Compound & Case & Theory & Mean Z* of O normal to the c axis [e] & Average cc component of the Born effective charge tensor of O [e] \\
\hline
wurtzite AlN in which Mg replaces 2.08% of the cations and O replaces 2.08% of the anions & no applied stress, one SQS realization with cell contents Al$_{47}$MgN$_{47}$O & r2SCAN+rVV10 & -2.20 & -2.49 \\
wurtzite-type Al$_{0.75}$Sc$_{0.25}$N containing O at 6.25% of anion sites and charge-balancing cation vacancies at 2.08% of cation sites & (0001) film, biaxial strain ε = -3%, one quasi-random cation arrangement in an Al$_{35}$Sc$_{12}$N$_{45}$O$_3$ cell & r2SCAN+rVV10 & -2.03 & -2.78 \\